Computed values

Task: estimate the BLYP result for AlGa3In2N6 (Cm) (biaxially strained by -0.75% in the (100) plane) (remark: doubtful).
Answer: hole mass (harmonic mean over directions) 0.403 m_e

Task: estimate the DFT-PBEsol result for rock-salt RbH.
Answer: Poisson's ratio (Hill average) 0.206, longitudinal speed of sound in a polycrystal 2.993 km/s, transverse speed of sound in a polycrystal 1.821 km/s and elastic Debye temperature 202.1 K